Calculated properties

amorphous InGaO_x (In/Ga = 2/1), In atom (bonded to 5 O; 3.42 Å from the defect) at interstitial H (charge +1; as a hydroxyl; nearest metals Ga at 2.3 Å, In at 2.4 Å, Ga at 2.6 Å, In at 3.0 Å and In at 3.4 Å)
functional: LAK on r²SCAN geometries
remark: such values missed their lab check, which had only other elements; a learned potential made the glass
¹¹⁵In NQCC (C_Q): -129 MHz

Al(CH3)2* on Al/Ir-terminated IrAl(110) precovered with 3.9 Al*/nm², in-plane cell area 1.02 nm²
functional: optB88-vdW//rev-vdW-DF2
remark: the same calculation in rev-vdW-DF2 missed its lab check on clean surfaces
formation energy (reference species: Al(s), CH4(g), H2(g)): -0.39 eV
change in E_ads with respect to the pristine surface (positive = less strongly bound): 0.14 eV

amorphous InGaO_x (In/Ga = 1/5), O atom (bonded to 1 In and 2 Ga; 3.57 Å from the defect) at an O vacancy holding one H (charge +1; as H on metal; the missing O was bonded to 1 In and 2 Ga; nearest metals Ga at 1.7 Å, In at 2.2 Å, Ga at 2.8 Å, Ga at 3.0 Å and Ga at 3.3 Å)
functional: r2SCAN
remark: such values missed their lab check; a learned potential made the glass; includes a lasting rearrangement of the glass
¹⁷O quadrupolar coupling constant C_Q: 5.56 MHz
electric field gradient asymmetry parameter: 0.31

interstitial O atom in the vicinity of the a-Al2O3/a-In3GaZn2O8 interface, depth 7.3 Å in a-In3GaZn2O8 from interface 2, q = +2: 1 In, 1 O and 1 Zn neighbours, q = -2: 2 In and 2 Zn neighbours
functional: HSE06
remark: one site in one model; not converged with the cell's size; this method missed its lab check; includes rebonding
mass-weighted distortion ΔQ (+2/0): 11.8 amu^½ Å

reaction IrF6(g) + Zn(C2H5)2(g) → Ir(s) + Zn(g) + 2 C2H2(g) + 6 HF(g)
functional: rev-vdW-DF2
remark: this method missed its lab check, putting depositions too far uphill
reaction energy without zero-point or thermal corrections: 0.37 eV
reaction free energy at 200 °C with each gas at 1 bar: -4.59 eV
reaction free energy at 300 °C with each gas at 1 bar: -5.55 eV
reaction free energy at 400 °C with each gas at 1 bar: -6.51 eV

thermal ALD of TiSi2 on Si-terminated C49-TiSi2(021) (axes a < c < b) from Ti(N(CH3)2)2Cl2, then SiH3N(CH3)2, doses: 10 Pa for 2 s then 100 Pa for 10 s, with 5 s purges
functional: a mean-field microkinetic model on RPBE//rev-vdW-DF2 (worse than guessing on published processes)
remark: this model missed its lab check; growth from the precursor alone may be false; the model has no sink for the precursor's carbon, so any that stays limits growth; no growth of TiSi2; that may be false, as this functional puts deposition too far uphill
net Si atom uptake per ALD cycle at 400 °C: 0.024 atoms/nm²
net Ti atom uptake per ALD cycle at 400 °C: 0.00 atoms/nm²

reaction Ni(CH2CHCH2)(Cp)* → Ni(cyclo[CCHCHCHCH])(CH2CHCH2)* + H* on Ni/Si-terminated NiSi(111) precovered with 2.6 N(CH3)2 per nm², in-plane cell area 1.16 nm²
functional: harmonic transition-state theory on RPBE//rev-vdW-DF2
remark: the barrier may be too high, as the path starts above the reactants' lowest state; the layer rearranges into a higher form than its reference, and a lower one may exist; any barrier to entering the layer is left out; may be too fast, as any rise to the separated fragments isn't counted
log₁₀ of the reaction probability per gas-surface collision at 300 °C, without blocking by the layer: -26.2

cubic Y2O3 [No. 206], complex of a Ge substitutional on Y and an Al substitutional on Y (Ge_Y–Al_Y), charge +1, C1 symmetry, local vibrational mode: the only one found about its light atoms, mostly of atoms other than the defect's Al
functional: r2SCAN
remark: its lab check passed, but had no case like this; may lie within the host's longitudinal optical band
harmonic wavenumber: 637 cm^-1

Ni2Si [No. 62], vacancy-mediated migration of Hf, substitutional on the Ni site, paired with a Ni vacancy, b < a < c setting, chemical potentials limited by the elemental phases or spontaneous vacancy formation, competing compounds neglected
functional: PBEsol on r²SCAN geometries
remark: the same calculation in r2SCAN missed its lab check; diffusion in real samples may be far faster
activation energy for diffusion including vacancy formation in the nickel-rich limit: 2.73 eV
activation energy for diffusion including vacancy formation in the silicon-rich limit: 1.80 eV

ordered Hf0.5Zr0.5O2 [No. 7], complex of a H interstitial defect and a Sc substitutional on Hf (H_i–Sc_Hf), spin-polarized, total moment 1 μB at charge state +1 and 0 μB at charge state 0, not the lowest-energy structure but a metastable one at charge state +1
functional: DD-r²SCAN + one-dimensional multiphonon theory with HSE06 coupling
remark: the host also self-traps holes; from an extrapolated curve; such values missed their lab check badly, and real capture can be far faster
σ_p (direct multiphonon, 300 K, q = 0): 1.5e-14 cm²

SiHCl3 on the Si-terminated tetragonal MoSi2(112) surface at an initial Br coverage of 6.5 atoms/nm², in-plane cell area 1.24 nm²
functional: optB88-vdW//rev-vdW-DF2
remark: the same calculation in rev-vdW-DF2 missed its lab check on clean surfaces; the surface itself rearranges; the layer rearranges into a lower form than its reference
binding energy to the surface (negative if bound): -0.41 eV
change in E_ads with respect to the pristine surface (positive = less strongly bound): 0.09 eV

Ru2Al3 [No. 139], C at a vacancy trap on the Ru sublattice, C coordination: 4 Ru + 1 Al, one Al shifted from Al site to Ru site, includes vacancy creation, C source: CH4 (H2 evolved), reference for removed Ru: pure element
functional: RPBE on rescaled r²SCAN geometries
remark: not checked against measurements
solution energy E_sol excluding zero-point energy: 5.00 eV
solution energy with zero-point vibrational energy (ZPVE) evaluated at the r2SCAN level: 4.45 eV

WSi2 [I4/mmm], Fe migration by the vacancy mechanism, on W's site, paired with a vacancy of W
functional: RPBE on r²SCAN geometries
remark: not checked against measurements; an upper bound; activation energies built on it missed their lab check
activation energy for migration within the (001) plane: 6.45 eV
E_m (3D), upper bound: 7.20 eV
peak energy of the highest impurity–vacancy exchange step, measured from the most strongly bound impurity–vacancy pair: 5.20 eV

OH/H-terminated Ge(100)-(2×1) (one of each per dimer, all OH on the same side of the dimer row), C atom (in C5H2F6O2; bonded to 3 F and C; one of 2 alike) of reacted hexafluoroacetylacetone (enol) (turned into C5H3F6O3 (with OH from the slab, on Ge)), adsorbed at a surface density of 0.78 × 10¹⁴ per cm²
functional: HSE06 ΔSCF on r²SCAN+rVV10 geometries
remark: its lab check passed, but had no case like this; other products may be lower
binding energy E_b of the carbon 1s level with respect to the vacuum level of the surface without adsorbates (calibrated to one measured line): 296.95 eV

Zn_Hf defect near the interface between amorphous HfO2 and the amorphous In3GaZn2O8 beneath it, distance to interface 1 = 2.0 Å, in a-HfO2, O coordination number 8
functional: TASK
remark: one site in one model; includes a wider rearrangement of the stack; involves a charge at which the stack's own anions bond to each other; not converged with the cell's size; the same calculation in HSE06 missed its lab check
effective U for charge state +1: -0.45 eV
effective U for charge state 0: 0.61 eV
effective U for charge state -1: -0.19 eV

Cu [No. 225], ordered Li-for-Cu substitution (1 per 16 Cu sites), Cu15Li, no net charge, symmetry Im-3m, stretched along [110], other stresses zero
functional: r2SCAN
transverse strain perpendicular to the loading direction and to [001] at 8.8% tensile strain: 2.3 %
transverse strain perpendicular to the loading direction and to [001] at 10% tensile strain: 2.9 %